Computed values

Task: estimate the r2SCAN result for the (001) surface plane of monoclinic MnCoPt₂Ni₂ [P2/m] (12.7 Å thin film).
Answer: electronic density of states near the Fermi level (within about 0.2 eV) 0.589 states/eV per atom, spin polarization near EF -40.57 % and largest local magnetic moment (spin contribution) 3.812 μB

Q: What does N12 give for the (101) surface plane of tetragonal V₈Ru [I4/mmm] (11.2 Å thin film)?
A: The electronic density of states near the Fermi level (within about 0.2 eV) is 1.294 states/eV per atom.

Task: estimate the HSE06 result for a (110)-oriented film of BaPdGa (≈10-Å-thick layer, indices in the ordered crystal's lattice basis).
Answer: electronic density of states near the Fermi level (within about 0.2 eV) 0.526 states/eV per atom

Task: estimate the PBEsol result for the (11-20) surface of GdB2 [P6/mmm] (8.2 Å film).
Answer: electronic density of states near the Fermi level (within about 0.2 eV) 0.465 states/eV per atom, spin polarization near EF -25.97 % and largest local magnetic moment (spin contribution) 6.977 μB

Task: estimate the GAM result for the (0001) surface plane of rhombohedral Rh₃Ga₂Al₂ [R-3m] (20.2 Å thin film).
Answer: electronic density of states near the Fermi level (within about 0.2 eV) 0.477 states/eV per atom

Q: What does r2SCAN give for the (001) surface plane of orthorhombic YZr₅In₆ [Immm] (20.0 Å thin film)?
A: The electronic density of states near the Fermi level (within about 0.2 eV) is 0.770 states/eV per atom.

Q: What does HSE06 give for Hg2NbF6 [P-31m]?
A: The electronic density of states near the Fermi level (within about 0.2 eV) is 0.058 states/eV per atom.

Task: estimate the WC result for the (101) surface of TaWSi4 [P4/mmm] (12.0 Å film).
Answer: electronic density of states near the Fermi level (within about 0.2 eV) 0.437 states/eV per atom